transition-state theory on r²SCAN+rVV10 (no better than guessing on published processes) gives the initial uptake of (ethylcyclopentadienyl)(pyrrolyl)ruthenium after the inhibitor bis(dimethylamino)dimethylsilane (100 Pa; a layer with a one-molecule gap in each cell wherever it stays, which leaves SiOCH with none) on bare Ru(0001) versus methylated amorphous SiO2 (a model of SiOCH), with 2.8 Si-CH3 and 1.4 OH per nm² (precursor at 10 Pa) (remark: this method missed its lab check on sticking probabilities; first steps on ideal surfaces, not a film's selectivity; one patch of a glass that a learned potential made; the slab may have a lower form; this approach missed its lab check on selectivity; uptake on Ru(0001) is rough) a log10 of the uptake rate on Ru(0001) over that on SiOCH (150 °C) of 13.9 and a log10 of the uptake rate on Ru(0001) over that on SiOCH (350 °C) of 6.3.